Ta3W2C5 (tantalum tungsten carbide) (Immm) / DFT-HSE06 / electronic DOS in a window of about ±0.2 eV centered on the Fermi energy 0.305 states/eV per atom
Mg2YGa4 (C2/c), (001) surface, 8.7 Å film / DFT (LDA) / electronic DOS in a window of about ±0.2 eV centered on the Fermi energy 0.553 states/eV per atom